When BaAgBi (P63/mmc) is calculated with r2SCAN+rVV10, the density is 7.68 g/cm³, the energy above competing phases is -53 meV/atom, the cohesive energy is 3.42 eV/atom and the states at Fermi level is 0.00 per eV per atom.

We ran r2SCAN+rVV10 on YInTe3 (R3m) and found that its density is 5.52 g/cm³, its energy above competing phases is 20 meV/atom and its cohesive energy is 3.93 eV/atom.

We ran r2SCAN0 on BaHf7O16Rh (R3) and found that its density is 9.36 g/cm³.

We ran r2SCAN on Ni6W7 (R-3m) and found that its density is 15.89 g/cm³, its energy above competing phases is 74 meV/atom, its cohesive energy is 6.41 eV/atom and its states at Fermi level is 1.02 per eV per atom.